{"compound": "hexagonal Pd₂Si", "space_group": "P-62m", "system": "Ru at the Pd position, the lowest of the inequivalent sites", "method": "PBEsol on r2SCAN geometries", "remark": "not checked against measurements", "defect formation energy of dissolved Ru, chemical potentials fixed by bulk Ru and bulk Pd [eV]": 0.96}
{"compound": "a Si dangling bond (backed by three Si) near the interface of HfSiO4 on Si(001)", "system": "0.5 Å into the Si from interface 2, the lower (001) face of Si against HfSiO4, total charge 0, reaction: Si• + HCl → Si-Cl + H", "method": "RPBE", "remark": "one path at one site in one model; a route with other bond changes is lower; the released atom ends up bonded, not free; not checked against measurements", "forward energy barrier [eV]": 0.42, "reverse activation energy [eV]": 1.58}
{"compound": "hexagonal GaN", "system": "Ca at the Ga position complexed with the F interstitial, charge -1, spin 1/2, about C1 symmetry", "method": "r2SCAN on HSE06 geometries", "N↑ − N↓ summed over all Ca atoms [electrons]": 0.03, "N↑ − N↓ summed over all F atoms [electrons]": 0.04, "N↑ − N↓ summed over all Ga atoms [electrons]": -0.01, "N↑ − N↓ summed over all N atoms [electrons]": 0.94}
{"compound": "zincblende InP", "space_group": "F-43m", "system": "Cd at the In position complexed with Si at the In position, charge 0, Cs symmetry, local vibrational mode: the 7th highest of 8 found about its light atoms, in a phonon gap", "method": "DFT-r2SCAN", "remark": "its lab check passed, but had no case like this; further local modes may be missing", "isotopic shift Δν in the harmonic approximation (³⁰Si relative to ²⁸Si at the Si atom of the defect) [cm⁻¹]": -1.9}
{"compound": "vacuum-separated Hf₀.₅Zr₀.₅O₂ (100) slab containing 6 cation planes and constructed from the non-centrosymmetric orthorhombic structure (space group Pca2_1)", "system": "polar axis c, Hf and Zr in alternate planes, with 2 × (O added as a peroxide) on each face per 26 Å² cell", "method": "r2SCAN+rVV10", "remark": "not checked against measurements; the bare film is only metastable", "chemisorption energy per O from O₂ as a peroxo species on the bare film (negative when favoured) [eV]": 0.304, "ionisation energy change ΔIE from the bare film (bulk band-edge reference, two-face average) [eV]": 1.17}
{"compound": "substitutional C on an O site with added H near the amorphous Al₂O₃/amorphous In₃GaZn₂O₈ interface", "system": "2.3 Å into the amorphous In3GaZn2O8 from interface 1", "method": "HISS", "remark": "one site in one model; shallow levels aren't counted; the passivant doesn't stay bonded at the defect; includes a wider rearrangement of the stack; its depth differs with its charge", "stable charge state at the a-In₃GaZn₂O₈ VBM [e]": 7, "most stable charge state when E_F lies at the CBM of a-In₃GaZn₂O₈ [e]": 5}
{"compound": "Ga-site vacancy close to the interface of SiO₂ on the polar GaN faces", "system": "3.9 Å into the GaN from interface 2, the N face, (000-1), of GaN against SiO2, at a site bonded to 4 N", "method": "DFT-HSE06", "remark": "one site in one model; the defect moves or rebonds away from this site; not converged with the cell's size; this method missed its lab check", "effective correlation energy U_eff at charge state +1 [eV]": -0.64}
{"compound": "amorphous In-Ga-Zn oxide (In:Ga:Zn = 1:4:1)", "system": "Zn atom (bonded to 4 O; 2.31 Å from the defect) at interstitial H (charge +1; as a hydroxyl; nearest metals Ga at 2.3 Å, Zn at 2.3 Å, Ga at 2.4 Å, Ga at 2.5 Å and In at 2.8 Å)", "method": "HSE06 on r2SCAN geometries", "remark": "such values missed their lab check; a learned potential made the glass", "⁶⁷Zn quadrupolar coupling constant C_Q [MHz]": 29.7}
{"compound": "second transition state in the aqueous cleavage of the Si-O bond of SiF3-OSn(OH)3 (a cluster model of a silicate of Sn) by water (helped by H3PO4)", "system": "3 further explicit waters, etchant at 1 mol/L, associative path; at this point: H transfer", "method": "ωB97M-V/SMD//B3LYP-D4", "Wiberg bond order between the central Si and the leaving O": 0.78, "IAO charge on the central Si atom [e]": 1.99, "partial charge on the leaving oxygen from intrinsic atomic orbital analysis [e]": -1.04}
{"compound": "vapor-phase ligand metathesis of Mo(CH₃)F₅ with Al(CH₃)₃ giving Mo(CH₃)₂F₄ and Al(CH₃)₂F", "method": "PBE0-D3(BJ)//ωB97X-D3(BJ)", "remark": "not checked against measurements", "Δ_rH(298 K) [kJ mol⁻¹]": -103.9}
{"compound": "cubic ScAl", "space_group": "Pm-3m", "system": "freestanding 0.51 nm (100) film, 3 atomic layers, both faces Al-terminated, 300 K, current along [010]", "method": "DFT-r2SCAN", "remark": "not checked against measurements; another spin state competes", "G_ball/W (ΔE_F = -0.2 eV) [G₀/nm]": 5.37, "G_ball/W (ΔE_F = -0.1 eV) [G₀/nm]": 4.83, "G_ball/W (ΔE_F = +0.1 eV) [G₀/nm]": 3.73, "G_ball/W (ΔE_F = +0.2 eV) [G₀/nm]": 3.21}
{"compound": "aqueous Si-O scission with H₃PO₄ as the etching species (Si(OH)₃-OSiH₃ cluster for SiO₂)", "system": "4 further explicit waters, etchant at 1 mol/L, associative path", "method": "ωB97M-V/SMD//B3LYP-D4", "remark": "this method missed its lab check; the change with temperature is unreliable", "effective activation Gibbs energy at 80 °C (maximum rise above the lowest preceding minimum, reactants included) [kJ mol⁻¹]": 84.7, "log10(k_Eyring/s⁻¹) per bond at 80 °C with 1 mol/L etchant": 0.3, "effective activation Gibbs energy at 160 °C (maximum rise above the lowest preceding minimum, reactants included) [kJ mol⁻¹]": 103.1, "log10(k_Eyring/s⁻¹) per bond at 160 °C with 1 mol/L etchant": 0.5}
{"compound": "antipolar orthorhombic (Pbca) Hf₀.₂₅Zr₀.₇₅O₂ doped with 3.12 cat.% Ca, charge-compensated by oxygen vacancies on 1.56% of the O sites", "system": "stress-free, one quasi-random Zr24Hf7CaO63 cell", "method": "DFT (LDA)", "remark": "not checked against measurements", "ΔE vs. Pca2_1 [meV per formula unit]": -12.5}
{"compound": "amorphous In-Ga-Zn oxide (In:Ga:Zn = 1:1:4)", "system": "Zn atom (neighbours O at 1.84, 1.85 and 1.96 Å; nearest metal Zn at 2.77 Å; 3.69 Å from the defect) at an O vacancy (charge +2; the missing O was bonded to 1 Ga and 3 Zn; nearest metals Ga at 1.8 Å, Zn at 2.0 Å, Zn at 2.3 Å, Zn at 2.5 Å and Ga at 2.9 Å)", "method": "LAK ΔSCF on r2SCAN geometries", "remark": "not checked against measurements; a learned potential made the glass; without the cell's charged background, about 0.2 eV higher per unit of positive charge", "zinc 2p core-level binding energy minus its mean value in the film without defects [eV]": 0.76}
{"compound": "amorphous GeS₂ with one added Co atom", "system": "charge +1, Fermi level at mid-gap, mean over cells' lowest sites", "method": "r2SCAN+rVV10 on r2SCAN geometries", "remark": "not checked against measurements; a learned potential made the glass; the guest binds to a flaw of the glass in some cells; charge or spin leaves the guest in some cells", "E_sol vs. bulk Co [eV]": 0.30, "E_sol vs. isolated Co atom [eV]": -4.59}
{"compound": "rutile TiO₂", "space_group": "P4₂/mnm", "system": "Zn at the Ti position, charge -1, spin 1/2, about Cs symmetry, nucleus: Ti with 6 O at 1.83 to 2.09 Å, 2.09 Å from the atom with the most spin", "method": "DFT-HSE06", "remark": "this charge is never the stable one", "⁴⁷Ti principal hyperfine coupling constant (smallest in magnitude) [MHz]": 3.06, "principal value of A(⁴⁷Ti) with the second-largest magnitude [MHz]": 3.48, "principal titanium-47 hyperfine parameter of greatest magnitude [MHz]": 3.75, "core spin-polarisation contribution to the ⁴⁷Ti Fermi contact term [MHz]": -0.94}
{"compound": "interfacial diffusion of Bi at the Rh(111)/α-quartz SiO₂(0001) coincidence interface with O termination", "system": "matched at 13:4 surface cells, rotated by 13.9°, SiO2 strained by -1.5% and -1.5%", "method": "DFT-r2SCAN", "remark": "this method missed its lab check; an idealized interface", "total activation energy for diffusion along [-101] [eV]": 2.61, "total activation energy for diffusion along [1-21] [eV]": 2.61}
{"compound": "V2N", "space_group": "P-31m", "system": "dissolved Ge, rich limits set by the pure elements or spontaneous vacancies, ignoring other compounds", "method": "PBEsol on r2SCAN geometries", "remark": "the same calculation in r2SCAN missed its lab check; this route is in doubt", "equilibrium activation energy for diffusion by the V vacancy mechanism, relative to its most stable site (V-rich limit) [eV]": 5.49, "equilibrium E_a for V-vacancy-assisted diffusion from the ground-state site, N-rich [eV]": 3.68}
{"compound": "α-cristobalite SiO₂(101) surface with 4.9 OCH₃ groups per nm²", "system": "etch step (*O)3Si(OCH3) + HCl(g) → (*O)2SiCl(OCH3) + *OH (HCl breaking the Si-O back bond), 1.63 nm² cell", "method": "rev-vdW-DF2//r2SCAN+rVV10", "remark": "r2SCAN+rVV10 missed its lab check on barriers", "activation energy from the adsorbed state [eV]": 1.48, "transition-state energy minus the sum of the isolated reactant energies [eV]": 1.12, "reverse activation energy [eV]": 0.00, "overall E_a (max. rise from any state to a later state) [eV]": 1.48}
{"compound": "SiH2CH3 adsorbed on Si-terminated PtSi(011) (axes b < a < c) precovered with 3.8 CH2CHCH2 per nm²", "system": "1.58 nm² cell", "method": "rev-vdW-DF2", "remark": "this method missed its lab check on clean surfaces", "formation energy (gas-phase references: CH₄, SiH₄, H₂) [eV]": -0.27, "adsorption energy relative to that on the clean surface (positive = destabilized) [eV]": 0.50}
{"compound": "a-InGaZnO₄ terminated by OH at an areal density of 6.9 nm⁻²", "system": "band of the W-F stretch of F bonded to W (the higher in wavenumber of 2 such; one mode per cell) at the reacting site before the step O-H* + O-WF5* → (O)2WF4* + HF (earlier: WF6 binds at O-H and loses F as HF), 1.2 nm² cell", "method": "r2SCAN+rVV10", "remark": "not checked against measurements; one small patch, and a learned potential made the glass", "absolute IR intensity A per cell (E-field perpendicular to the surface) [km/mol]": 68}
{"compound": "H-terminated 3C-SiC(001)-(2×1)", "system": "reaction SiH2Cl2(g) + H* → SiH2Cl* + HCl(g) (exchange with a surface group; the two bonds swap partners) at a surface Si atom, 1.52 nm² cell", "method": "ωB97M-V//r2SCAN+rVV10", "remark": "not checked against measurements", "E_ads before reaction (negative = bound) [eV]": -0.39, "energy change on going from the separated reactants to the separated products [eV]": 0.82, "reaction energy to the adsorbed product state, referenced to the separated reactants, before desorption [eV]": 0.76, "energy of desorption of the gaseous product [eV]": 0.06}
{"compound": "cubic Al₈SbAs₇", "space_group": "F-43m", "system": "Bi at the Sb position, an ordered alloy, with chemical potentials relative to the elements of 0 eV for Bi and 0 eV for Sb", "method": "r2SCAN with HSE06 band edges", "remark": "not checked against measurements", "E_form at the VBM (q = 0) [eV]": 0.77, "ΔH_f (E_F = E_VBM + E_g/2) [eV]": 0.77}
{"compound": "amorphous In-Zn oxide (In:Zn = 2:1)", "system": "In atom (bonded to 5 O; 3.58 Å from the defect) at an O vacancy with one H 3.1 Å away (charge -1; as H on metal; the missing O was bonded to 3 In; the metals nearest to the vacant site are In at 1.5 Å, In at 2.1 Å, In at 2.4 Å, Zn at 2.4 Å and In at 3.6 Å)", "method": "DFT-r2SCAN", "remark": "such values missed their lab check, which had only other elements; a learned potential made the glass; it may ionize in a larger cell; metals trap two of the electrons, and in HSE06 such forms are almost never as stable as charge +1; includes a lasting rearrangement of the glass", "QCC C_Q for In-115 [MHz]": 318, "asymmetry parameter of the nuclear quadrupole interaction": 0.77}